Computed values

Within r²SCAN, RuRh2Pt in I4/mmm is found to have a mean atomic volume of 14.0 Å³ per atom.
CdHgZnS3 in P21 was studied in PBEsol, where its polycrystalline shear wave velocity equals 1.925 km s⁻¹ and its Debye characteristic temperature from elastic data equals 227.1 K.
Within r²SCAN, Y3Ag3Ga8 in C2/m is found to have an a of 13.61 angstrom, a lattice parameter b of 9.503 angstrom and a unit-cell parameter c of 4.282 angstrom.
The Ba_In (q = 0) defect (4-fold site) in BaAuIn3 in I4mm (25-atom cell, μi = μi(pure element)) was studied in HSE06 (remark: doubtful: it includes the strain energy of another functional's geometry), where its E_f equals 0.66 eV.
The (10-10) facet of TiPd2In in P63/mmc (thickness t = 11.4 Å) was studied in PBEsol, where its near-Fermi-level density of states (DOS, window half-width ≈ 0.2 eV) equals 0.750 states/eV per atom.
Sc2CoAl8 in P4/mmm was studied in HISS, where its near-Fermi-level density of states (DOS, window half-width ≈ 0.4 eV) equals 0.243 states/eV per atom.
The (001) surface of TaRh2 in I41/amd (6.0 Å film) was studied in HSE06, where its near-Fermi-level density of states (DOS, window half-width ≈ 0.2 eV) equals 0.299 states/eV per atom.
The Hf_Ba defect in BaLaSi2 in P21/m (1-in-8 replacement) was studied in r²SCAN, where its substitution energy equals 1.64 eV.
Within r2SCAN+SOC, the (10-10) facet of Sc4Ru3Ga in R-3m (thickness t = 3.9 Å) (remark: doubtful: it includes the strain energy of another functional's geometry) is found to have a surface energy of 1.81 J/m2.
Within rVV10, a neutral H vacancy (site 3 of 4) in AgCN4H4 in P-1 (40-atom cell) is found to have a net spin magnetisation per cell of 1 μB.
Within PET-OMat-S (machine-learned potential), the Ti_V defect in V2WFe in Fm-3m (1-in-16 replacement) is found to have a substitution energy of -0.17 eV.
Within HSE06, the Al_Sb (q = 0) defect in In5AlP4Sb2 in Pmm2 (24-atom supercell) is found to have a computed energy of the lowest unoccupied state relative to the highest occupied state of 0.000 eV.
Within rVV10, the V_Sn (q = 0) defect (site 2 of 2) in TaSn3S8 in P-3m1 (36-atom supercell) is found to have a near-Fermi-level density of states (DOS, window half-width ≈ 0.4 eV) of 0.536 states/eV per atom.
CaSnO3 in R-3 was studied in r2SCAN+rVV10+SOC, where its computed smallest direct gap equals 4.102 eV.
Within r²SCAN, the Bi_Sn defect in BaB2SnO6 in R-3 (1-in-4 replacement) is found to have a net spin magnetisation per cell of 0.999 μB and a largest local spin magnetic moment μ_spin of 0.179 μB.
SrGe2I5Br in Cm was studied in r2SCAN+rVV10, where its hole effective mass mh* harmonically averaged over directions equals 1.088 m_e and its mixing energy relative to SrGe2Br6 and SrGe2I6 in the C2/m structure equals 16.57 meV atom⁻¹.
A neutral Sc vacancy (12-fold site) in Sc3AgIn2 in P4/mmm (24-atom cell) was studied in PBEsol, where its near-Fermi-level density of states (DOS, window half-width ≈ 0.4 eV) equals 0.874 states/eV per atom.
Within r2SCAN+D3(BJ), In3BP4 in Pmm2 is found to have an effective mass of electrons of 0.30 m_e.
Within PBEsol, the Ca_W defect in Ba2WO5 in Pnma (1-in-4 replacement) is found to have a net spin magnetisation per cell of 2 μB and a largest local spin magnetic moment μ_spin of 0.420 μB.
Ga2VPO8 in P-4 was studied in SG4, where its mean atomic volume equals 17.3 Å³ per atom.
The As_i (q = 0) defect in La2Ir4CuAs3 in P-4m2 (30-atom supercell) was studied in HISS, where its near-Fermi-level density of states (DOS, window half-width ≈ 0.4 eV) equals 0.288 states/eV per atom.
A nanosheet of Sn3ZnO4 in Amm2 (thickness of 2 layers) was studied in r2SCAN+D3(BJ), where its cleavage energy equals 0.41 J/m2.
The S_O defect (site 4 of 4) in BaH2O7Br2 in C2/c (1-in-14 replacement) was studied in HSE06, where its computed maximum gap around the Fermi energy equals 4.466 eV and its computed energy of the lowest unoccupied state relative to the highest occupied state equals 4.466 eV.
The W_Ti defect in TiNb5 in C2/m (1-in-4 replacement) was studied in HSE06, where its substitution energy equals -0.26 eV.